First-principles data

(1 1 0) Mg<sub>5</sub>Ni surface (space group P4/mmm, #123), 4.4 Å thick film by PBEsol+DMFT → largest lasting moment of a d shell in the paramagnet 0.059 μB, largest instantaneous moment of a d shell 0.836 μB, mass enhancement of the quasiparticles 1.083
ZnSiO3 (space group Pnma), (001) surface, 9.6 Å film by r2SCAN+rVV10 → electron affinity 3.82 eV
(0 1 0) BeZnS<sub>2</sub> surface (space group Pmn2<sub>1</sub>, #31), 14.5 Å thick film by HSE06 → ionization potential 6.62 eV
PdPt<sub>5</sub>B<sub>4</sub> (space group C2, #5) by PET-OMAD-S (machine-learned potential) → volume 12.0 Å³/atom